Q: What does r2SCAN shifted to the HSE06 gap give for K2VPN4 [#82]?
A: The refractive index at long wavelengths is 2.40, the electronic permittivity is 5.77, the refractive index at 589 nm is 2.66, the birefringence at long wavelengths is 0.028, the birefringence at 589 nm is 0.045 and the onset of direct absorption at 1 per μm is 2.70 eV.